DFT results

- TaN (space group Fm-3m), freestanding 1.91 nm (111) film, 15 atomic planes, both outermost planes Ta, [10-1] transport at 300 K: PBEsol on rescaled r2SCAN geometries (remark: not checked against measurements) ballistic conductance per width 23.5 G₀/nm, ballistic conductance per cross-sectional area 0.961 ×10¹⁵ S/m², ratio to the bulk's ballistic conductance per area 0.577, ratio to the bulk's conductivity (at the same constant relaxation time) 0.380